Simulation summary

monoclinic Al$_{6}$Ga$_{2}$N$_{6}$AsP [#8] was studied in PBEsol, where its formation energy referenced to the Pm phases of GaAl$_{3}$N$_{3}$As and GaAl$_{3}$N$_{3}$P equals 2.505 meV/atom.